DFT results

At the r2SCAN level, neutral Va_Ti (site 1 of 2) in CrVTi4C4 in C2/m, No. 12 (30-atom cell) shows a DOS within ~0.4 eV of EF of 0.492 states/eV per atom.
According to PBEsol, Ga_Si (site 2 of 3) in Pd2Pt2GeSi3 in Pm, No. 6 (16.7% Ga) has a DOS within ~0.4 eV of EF of 0.240 states/eV per atom.
At the PBEsol level, S_Se in NiCrSe2 in P-3m1, No. 164 (1 in 18) shows a DOS within ~0.4 eV of EF of 0.616 states/eV per atom, a spin polarization near EF of 39.50 %, a total magnetization of the cell of 21.03 μ_B and a maximum local spin moment of 2.626 μ_B.
According to LAK, a neutral Li-on-Sn antisite (next to 13 Li and 1 Sn) in Li7Sn2 in Cmmm (36-atom cell) has a DOS within ~0.4 eV of EF of 0.199 states/eV per atom.
According to r2SCAN, Bi13O20 in I23, No. 197 (remark: doubtful: the average over energy may be far from the value at the Fermi level itself, and can even change the other way) has a DOS within ~0.4 eV of EF of 0.085 states/eV per atom.
At the PBE level, Ge_Ga (next to 3 In and 6 La) in Ga2TlLa3In3 in P3, No. 143 (1 in 6) shows a DOS within ~0.4 eV of EF of 0.630 states/eV per atom.
According to r2SCAN+SOC, beta-tin-type InSb in I-4m2, No. 119 has a DOS within ~0.4 eV of EF of 0.414 states/eV per atom.
At the LDA level, Ge_N in In4NPAs2 in P1, No. 1 (1 in 4) (remark: doubtful: the average over energy may be far from the value at the Fermi level itself, and can even change the other way) shows a DOS within ~0.4 eV of EF of 0.163 states/eV per atom.
At the revPBE level, RuFeBiTiO6 in R3, No. 146 shows a DOS within ~0.4 eV of EF of 0.540 states/eV per atom, a spin polarization near EF of -54.02 % and a maximum local spin moment of 3.432 μ_B.
According to r2SCAN, a neutral Ga vacancy in Zr2Ga in I4/mcm (24-atom cell) has a DOS within ~0.4 eV of EF of 0.919 states/eV per atom.
At the AM05 level, neutral In_Pb in PbInTa6 in Pm-3, No. 200 (32-atom cell) (remark: doubtful) shows a DOS within ~0.4 eV of EF of 1.139 states/eV per atom.
According to PBEsol, Ni_Co in cubic Laves phase Co2Ti (1 in 16) has a DOS within ~0.4 eV of EF of 1.385 states/eV per atom.
According to AM05, InBNSb in P3m1 (under -1.2% of biaxial strain in the (0001) plane (on the ordered crystal's own axes)) has a DOS within ~0.4 eV of EF of 0.149 states/eV per atom.
According to LDA, WZrHf2O8 in P-4m2, No. 115 has a DOS within ~0.4 eV of EF of 0.316 states/eV per atom and a ΔE_mix vs. P-4m2 Hf3WO8 and P-4m2 Zr3WO8 of 1.712 meV per atom.
At the SCAN level, N_O (next to 1 Ru and 2 Ti) in RuTiO4 in P-421m, No. 113 (6.25% N) shows a DOS within ~0.4 eV of EF of 0.481 states/eV per atom.
According to SCAN, neutral v_Ge in Si2CGe in P-4m2, No. 115 (32-atom cell) has a DOS within ~0.4 eV of EF of 0.149 states/eV per atom.
According to PBE, neutral v_Ru in CsCl-type SiRu (32-atom cell) has a DOS within ~0.4 eV of EF of 0.212 states/eV per atom.
At the PBE level, a neutral Cu vacancy (14-fold site) in MgCu in P4mm (24-atom cell) shows a DOS within ~0.4 eV of EF of 0.316 states/eV per atom.
According to PBE, rock-salt SnP in Fm-3m (remark: doubtful) has a DOS within ~0.4 eV of EF of 0.321 states/eV per atom.
At the PBEsol level, Te3Se in Im-3m, No. 229 shows a DOS within ~0.4 eV of EF of 0.548 states/eV per atom.
According to r2SCAN, SnNi2Pd4Ge2 in Pm, No. 6 has a DOS within ~0.4 eV of EF of 0.288 states/eV per atom.
According to PBEsol, neutral Sc_i in AgScGe in P31m, No. 157 (27-atom cell) (remark: doubtful: a label or description may not fit the structure that was computed) has a DOS within ~0.4 eV of EF of 0.448 states/eV per atom.
At the r2SCAN level, B_C (next to 4 V and 2 W) in VWC2 in Pmm2, No. 25 (25% B) shows a DOS within ~0.4 eV of EF of 0.778 states/eV per atom.
According to PBE, Ag_Cu (site 3 of 3) in eta2-CuAl (1 in 15) has a DOS within ~0.4 eV of EF of 0.181 states/eV per atom.